DFT results

| Compound | System | Theory | Remark | Bader charge of the reacting Co atom at the transition state [e] | Bader charge of the reacting Mo atom at the transition state [e] | Bader charge of the reacting Cl atom at the transition state [e] |
|---|---|---|---|---|---|---|
| bare Co(0001) | reaction MoCl5 → MoCl4* + Cl* at a full inhibitor layer of aniline (bound by aniline → C6H6N* + ½ H2; 2.0 per nm²), less one molecule per cell,, 1.47 nm² cell | r2SCAN+rVV10 | an unconfirmed saddle | 0.14 | 1.36 | -0.59 |